First-principles data

* Al1 Be1 Ir1 Zr1 [F-43m]: GGA-PBEsol (remark: doubtful) static dielectric constant 54
* Mn1 Pd4 Sc5 [P4/mmm]: r²SCAN density 6.461 g/cm³, mean distance to the nearest neighbour 2.858 Å, lattice constant a 3.291 Å, lattice constant c 16.74 Å, mean distance from the Mn site to its 8 nearest neighbours 2.904 Å
* ZrNbSi4C6 [Pmm2]: MACE-MPA-0 (machine-learned potential) (remark: without LO-TO splitting) highest zone-center phonon frequency 767 cm-1
* Au1 Ca4 O5 [I4/m]: r²SCAN density 5.301 g/cm³, mean distance to the nearest neighbour 2.359 Å, lattice constant a 7.601 Å, lattice constant c 4.742 Å, mean distance from the Au site to its 6 nearest neighbours 2.449 Å